First-principles data

ThAl3 in P63/mmc, face: (1 0 0), rich: Al | r2SCAN | E_surf of the most favourable (100) termination at the Al-rich extreme: 1.24 J/m²